Calculated properties

compound & space group & case & functional & remark & result \\
\hline
trigonal Ti2Si3C5 & P3m1, #156 & neutral Li_{i}, 30-atom cell, μi = μi(pure element) & MACE-MPA-0 (machine-learned potential) & doubtful: the cells may differ in a second way, such as a distortion that only some of them made, so their differences needn't come from the stated change & formation energy E_f -0.37 eV \\
MgAl2SiO6 & P-3m1 & neutral Mg vacancy, 40-atom cell & r2SCAN+D4 & - & cell spin magnetic moment 2 μB; maximum site-projected spin moment 0.295 μB \\
ScInO3 & R-3 & (0001) surface, 14.2 Å film & DFT (r2SCAN) & - & γ_surf 1.37 J m-2 \\
trigonal AlIn2P3 & P-3m1, #164 & - & DFT (r2SCAN) & - & D(E) averaged from about 0.2 eV below to about 0.2 eV above EF 0.445 states/eV per atom \\
ZnZrO3 & R3c & - & MACE-MPA-0+D3(BJ) (machine-learned potential) & - & Hill shear modulus 63.46 GPa; E_VRH 168.4 GPa; elastic tensor component C11 269.5 GPa; elastic tensor component C12 139.4 GPa; elastic tensor component C13 111.0 GPa; elastic tensor component C33 216.6 GPa \\
NiSi2 & Fm-3m & Pd substituting for Ni, 1 in 8 & r2SCAN+rVV10 & - & D(E) averaged from about 0.4 eV below to about 0.4 eV above EF 0.283 states/eV per atom \\
monoclinic ordered SnS0.5Se1.5 & P2_1/m, #11 & - & r2SCAN+D3(BJ) & - & cell volume per atom 25.6 Å³/atom \\
tetragonal ordered ZrSi0.5Ge0.5O4 & I-4, #82 & - & rev-vdW-DF2 & - & mixing enthalpy with respect to I41/a ZrGeO4 and I41/a ZrSiO4 5.577 meV atom⁻¹ \\